one-shot HSE06 on r²SCAN+rVV10 orbitals and geometries predicts that a free-standing (111) film of 6 cation layers cut from polar orthorhombic (Pca21) ZrO2 (polar axis c, with 1 × (OH⁻ added on the positive face and H⁺ added on the negative face), doped with 2 La for Zr and 1 O vacancy per 46 Å² cell, dopants in the outermost cation layer at the polarization's positive face) (remark: not checked against measurements; sensitive to the arrangement of H; the k-mesh can miss a band edge) has an ionisation energy (polarization's positive face) of 6.28 eV, an ionisation energy (polarization's negative face) of 7.05 eV, an electron affinity (polarization's positive face) of 0.79 eV, an electron affinity (polarization's negative face) of 1.56 eV and a calculated band gap (counting any surface states) of 5.49 eV.

r²SCAN + Kubo-Greenwood on PBEsol geometries predicts that random substitution of ruthenium by indium in ruthenium monoaluminide (Pm-3m) (Ru-site fraction 6%, overall site fraction 2.8/100, no phonons, direction-averaged) has a residual resistivity of 20.0 μΩ cm and a residual resistivity per defect concentration of 7.1 μΩ cm per % of sites.

HSE06 + transition-state theory with r²SCAN prefactors gives H_i defect in amorphous Sn-Zn oxide, cation ratio Sn:Zn = 1:1 (remark: a learned potential made the glass; the activation energy is too high, to judge by measurements on In-Ga-Zn oxides) a standard deviation over samples of the activation energy of the defect's diffusivity (charge +1, 100 to 400 °C) of 0.14 eV.

r²SCAN+rVV10 predicts that MeOH adsorbed on GaN(10-10), with one OH on each top Ga and one H on each top N (not dissociated, surface concentration 1.01E14 cm-2) has a shortest hydrogen bond (O-H···O, from the adsorbate's H to the acceptor) of 1.71 Å, a largest change in O-H bond length on adsorption of 0.027 Å, a largest change in C-H bond length on adsorption of 0.006 Å and a largest change in C-O bond length on adsorption of 0.003 Å.

rev-vdW-DF2 predicts that a chemisorbed atomic N layer on the Ru(10-11) surface (4.5 nitrogen atoms per square nanometer) (remark: this method missed its lab check on pure metals) has a mean adsorption energy per N atom (N taken from gaseous NH3 minus 3/2 H2, negative if exothermic) of -0.18 eV.

LAK on r²SCAN+rVV10 geometries predicts that P3̅m1 HfS2 with Nb at 6.2×10²⁰ cm⁻³ on 4.17% of Hf sites (bulk layered crystal, periodic array of neutral dopants, at the undoped r2SCAN+rVV10 lattice, site symmetry 2/m, no spin-orbit coupling) (remark: not checked against measurements; another form is close in energy, and other methods may prefer it) has a magnetic moment per dopant of 1 μB, a magnetic moment on Nb of 0.65 μB and a magnetic moment on Nb's neighbors of 0.02 μB.

r²SCAN-D4/SMD//B3LYP-D4 gives OH⁻-induced rupture of the Ge-O linkage in the GeH(SiH3)2-OH cluster (a model of SiGe) in aqueous solution (3 additional explicit water molecules, 1 M etchant, associative mechanism) (remark: this method missed its lab check) a Gibbs energy of the reactant complex relative to the separated reactants (25 °C) of 4.0 kJ/mol, a Gibbs energy of the first transition state relative to the separated reactants (Ge-O forms and H transfer, 25 °C) of 28.4 kJ/mol, a Gibbs energy of the intermediate relative to the separated reactants (adduct, 25 °C) of 28.7 kJ/mol, a Gibbs energy of the second transition state relative to the separated reactants (Ge-O breaks and H transfer, 25 °C) of 32.4 kJ/mol and a Gibbs energy of the product complex relative to the separated reactants (25 °C) of 3.8 kJ/mol.

HSE06 predicts that Hg_{Si} in zinc-blende SiGe (ordered alloy, near-C3v defect with charge q = 0 and electron spin S = 1) (remark: the ground state is unsure) has a net spin on all the Ge atoms of 1.21 electrons, a net spin on all the Hg atoms of 0.24 electrons and a net spin on all the Si atoms of 0.55 electrons.